DFT (r2SCAN) predicts that Ni24Zn8N7 (Pm-3m) has a calculated VBM–CBM gap of 0.00 eV.
HSE06+D3 predicts that Li2GaAlTe2Se2 (Pc) has a magnetization M of 0.00 Bohr magnetons per atom.
r2SCAN+rVV10 predicts that RbAcS2 (R-3m) has a closest approach in energy of the next band to the lowest conduction band in the vicinity of the CBM of 2.10 eV, an electron effective mass in the lightest direction of 0.58 mₑ, a heaviest principal electron mass of 0.63 mₑ, an absolute CBM offset between spin channels of 0.00 eV, an energy separation to the next conduction band at the CBM of 2.61 eV and a minimum energy spacing between the highest and second-highest valence bands near the band edge of 0.00 eV.
DFT (r2SCAN) gives a (001)-oriented surface of Mn4Sn3 (Pnma) an electron work function of 4.30 eV.
DFT (r2SCAN) predicts that a (0001)-oriented surface of Pb2ThO4 (R-3m) has a surface energy σ of 0.04 J/m^2.
r2SCAN, against HSE06's band edges predicts that H in an interstitial position (H_i) in Be3SeS2 (Pmn2_1) has a donor level below the CBM of 1.76 eV, an acceptor level above the VBM of 1.32 eV, a depth ΔE of the deepest defect level from the closer of E_c and E_v of 1.32 eV and a H⁺ interstitial formation energy at the valence band edge of 1.43 eV.
DFT (r2SCAN) gives Sc3Al (P6_3/mmc) an E_form of -0.29 eV atom⁻¹.
DFT (r2SCAN) predicts that LiMgPtAl (F-43m) has a shear modulus of elasticity of 54 GPa and a modulus of elasticity in tension of 137 GPa.
r2SCAN+rVV10 gives Pr2Br5 (P2_1/m) (remark: 4f moments left out; the magnetic order is undecided) a maximum local magnetic moment of 0.18 μB, a volume magnetization μ_0M of 0.00 T and an energy of the lowest non-ferromagnetic order relative to the ferromagnetic state of -1 meV per magnetic atom.
hybrid DFT (HSE06) gives Ba2CaIn2O6 (I4/mmm) a calculated VBM–CBM gap of 2.33 eV.
DFT (r2SCAN) predicts that a (116)-oriented surface of CoGa2N3 (P-4m2) has an electron work function of 4.89 eV.
DFT (r2SCAN) gives Bi2CdO6 (P321) a D_calc of 8.32 g cm⁻³, an energy relative to the most stable decomposition products of 37 meV atom⁻¹ and an atomisation energy per atom of 3.51 eV atom⁻¹.
hybrid DFT (HSE06) gives AgMo2(PO4)3 (C2/c) a calculated minimum direct energy gap of 1.69 eV.
DFT (r2SCAN) gives Ba2ZnHfSnO3 (P4/nmm) an E_form of -2.34 eV atom⁻¹.
DFT (r2SCAN) predicts that Ag16FeAl7B8O32 (I-4) has a D_calc of 6.10 g cm⁻³, an energy relative to the most stable decomposition products of 71 meV atom⁻¹ and an atomisation energy per atom of 5.17 eV atom⁻¹.
r2SCAN+rVV10 gives Ti3ON (R3c) a mean atomic volume of 11.0 Å³/atom.